| Formula | Case | Functional | Remark | Heaped or upright minus flat-lying energy difference [eV] |
|---|---|---|---|---|
| Sb_4 on TiN(111):F, with F in all sites of the next N layer | unreacted with the surface | DFT-PBEsol | the same calculation in r2SCAN+rVV10 missed its lab check; the flat form may be barely stable, or a saddle; an idealized termination | -1.99 |
| a 3-atom Pt cluster on bare NiAl(110) | unreacted with the surface | RPBE | the same calculation in r2SCAN+rVV10 missed its lab check | 1.62 |